Formula  Case  Theory  Remark  avg. effective CN of La  Average La bond length [angstrom]  Mean La Bader charge [e]  Shortest interatomic distance between La and H [angstrom]  Change in bond vectors far from the dopant atoms (mean) [angstrom]
a free-standing (111) film of 6 cation layers cut from polar orthorhombic (Pca21) Hf0.5Zr0.5O2  polar axis c, Hf and Zr in alternate planes, with 1 × (OH⁻ added on the positive face and H⁺ added on the negative face), doped with 1 La for Hf and 1 interstitial H per 45 Å² cell, dopants in the outermost cation layer at the polarization's negative face  r²SCAN+rVV10  not checked against measurements  6.6  2.451  2.20  4.31  0.00